cubic perovskite caesium calcium fluoride (Pm-3m), point defect Ba$_{Cs}$ by r²SCAN with HSE06 band edges (remark: further charges may be stable) -> number of singly occupied orbitals in the +1 charge state 0.00, number of singly occupied orbitals in the 0 charge state 1
baddeleyite-type hafnium(IV) oxide, V$_{O}$-V$_{Hf}$ by r2SCAN (remark: the host may rearrange around v_Hf–v_O(0); the host may rearrange around v_Hf(-2)) -> binding energy (positive = bound) for V$_{Hf}^{-2}$ + V$_{O}^{+2}$ ⇌ (V$_{Hf}$–V$_{O}$)$^{0}$ 2.59 eV
BaSF (C2/m), point defect V$_{S}$, at the allowed chemical potentials that minimize its formation energy by r²SCAN with HSE06 band edges (remark: further charges may be stable) -> formation energy (E$_{F}$ = E$_{g}$/2) 0.76 eV
ZnCaGe(10-11) (P-6m2), outermost layer a half-occupied layer of Zn, subsurface Ca and 2 Ge and, on the other side, outermost layer a half-occupied layer of Zn, subsurface Ca and ZnGe by r2SCAN -> averaged surface energy E$_{surf}$ 1.08 J/m2, isotropic part of the mean tensile surface stress 0.2 N/m
ScAgBaSe$_{3}$ (P2$_{1}$/m), point defect Sc$_{Ba}$, at the allowed chemical potentials that minimize its formation energy by r²SCAN+rVV10 with HSE06 band edges -> defect formation energy of the +1 charge state for E$_{F}$ at the valence band edge 1.12 eV, defect formation energy of the 0 charge state for E$_{F}$ at the valence band edge 2.51 eV, defect formation energy of the -1 charge state for E$_{F}$ at the valence band edge 4.24 eV
K4(H6TeO6)(P4O12)·2H2O (C2/c), (11-1) surface, ending in HO (out of KHO) over half a plane of H, O, H (out of HOP), HO (out of HO3), O (out of KH2O), TeO (out of TeO2), KH2 (out of KH2O), HO3, OP (out of HOP) and O, from the bulk band edges by HSE06 -> valence band maximum below the vacuum level 8.05 eV
Bi$_{4}$Au$_{3}$La$_{3}$(100) (I-43d), outermost layer a half-occupied layer of La$_{2}$Au$_{2}$, subsurface 2 Bi, from the bulk band edges by HSE06 -> valence band maximum below the vacuum level 4.10 eV
α-Al2O3 (R-3c), B on Al's site by r²SCAN with HSE06 band edges -> number of singly occupied orbitals in the +1 charge state 1, number of singly occupied orbitals in the 0 charge state 0.00, number of singly occupied orbitals in the -1 charge state 1, number of singly occupied orbitals in the -2 charge state 0.00
Al$_{20}$V$_{2}$Pr(111) (Fd-3m), outermost layer 3 Al, subsurface VAl$_{3}$ by r2SCAN -> E$_{vac}$ − E$_{F}$ 4.35 eV
AlCo$_{6}$Fe$_{5}$(011) (Immm), outermost layer Fe, subsurface Co and Al by r2SCAN -> E$_{vac}$ − E$_{F}$ 4.02 eV
BeSiAsP (Cc), O on P's site by HSE06 -> ε(+1/0) − E$_{v}$ 1.15 eV, E$_{c}$ − ε(+1/0) 0.56 eV, ε(0/-1) − E$_{v}$ 1.23 eV, E$_{c}$ − ε(0/-1) 0.48 eV
SnB4O7 (Pmn21), O vacancy, site 4b at 0.14 0.73 0.77 by r²SCAN with HSE06 band edges (remark: further charges may be stable) -> ε(+2/0) − E$_{v}$ 2.28 eV, E$_{c}$ − ε(+2/0) 2.51 eV
ordered In$_{0.125}$Al$_{0.875}$N(110) (Cm), outermost layer InAl, subsurface 2 N and, on the other side, outermost layer 2 Al, subsurface N by r2SCAN -> averaged surface energy E$_{surf}$ 2.79 J/m2, isotropic part of the mean tensile surface stress 0.1 N/m
Ni2Te (P-3m1) by r²SCAN+rVV10 -> formation energy from the elements -0.12 eV per atom
τ-Co$_{23}$B$_{6}$, dilute point defect Ta$_{Co}$ by r2SCAN -> ΔH$_{sol}$ at saturation -0.43 eV, solute misfit volume 3.6 Å³ per solute atom, magnetic moment m of the solute -0.2 Bohr magnetons
C8H12Li2N2O13 (P21/m), (010) surface, ending in HO2 (out of C2HO2) over 2 H, 2 C (out of C2HO2), O, O, O, 2 C, 3 H, Li2O3N2, 3 H, 2 C, O, O, O and C2HO2, from the bulk band edges by HSE06 -> valence band maximum below the vacuum level 9.29 eV
Pd$_{2}$BaSbP(001) (I4/mmm), outermost layer a half-occupied layer of Ba, subsurface Pd and, on the other side, outermost layer a half-occupied layer of Ba, subsurface Sb by r2SCAN -> averaged surface energy E$_{surf}$ 0.84 J/m2, isotropic part of the mean tensile surface stress 0.1 N/m
ordered Hf$_{0.5}$Zr$_{0.5}$S$_{2}$ (C2/m) by r²SCAN+rVV10 -> ionisation energy I of the free-standing layer 6.75 eV, electron affinity (EA) of a single layer 5.23 eV, layer thickness between outermost atomic planes 2.88 Å, layer strain upon isolation from the bulk 0.0 %, centre-to-centre layer separation in the crystal 6.00 Å, shortest interlayer contact distance d$_{min}$ 3.77 Å
In$_{0.75}$Ga$_{6.25}$Te$_{10}$ (R32), statistically disordered mixed crystal by HSE06 -> conduction band edge near k = (0, 0.6, 0.48) relative to the VBM 1.66 eV, gap from the valence-band maximum to the Γ-point conduction-band edge 2.02 eV
chalcopyrite BeSiAs$_{2}$ (I-42d), point defect V$_{Si}$ by r²SCAN with HSE06 band edges (remark: further charges may be stable) -> ZPL energy for hole capture by the -2 charge state 1.15 eV, lattice relaxation energy for hole capture by the -2 charge state 0.13 eV, ⟨ħω⟩ (h⁺ capture, initial q = -2) 35 meV, Huang–Rhys factor S (lower bound, hole capture, q = -2) 3.7, classical barrier for nonradiative hole capture in charge state -2 2.01 eV, emission maximum assuming radiative hole capture by a center of charge -2 1.02 eV
LaBa$_{2}$SbO$_{6}$ (R-3), point defect K$_{Ba}$ by r²SCAN with HSE06 band edges -> PL band width W(300 K) for electron capture by the 0 state 0.71 eV
Zr$_{3}$MgN$_{4}$(100) (I4/mmm), outermost layer Zr3MgN4, subsurface Zr3MgN4 by r2SCAN -> E$_{vac}$ − E$_{F}$ 2.06 eV
Ag2CdSiTeSe3 (Cm), In on Cd's site by DD-RSH-CAM -> ε(+1/0) − E$_{v}$ 1.40 eV, E$_{c}$ − ε(+1/0) 0.12 eV, ε(0/-1) − E$_{v}$ 1.46 eV, E$_{c}$ − ε(0/-1) 0.05 eV
InAlN2 (I-42d), N on In's site, in equilibrium with the phases into which the crystal would decompose by r²SCAN with HSE06 band edges -> formation energy (E$_{F}$ = E$_{g}$/2) 6.99 eV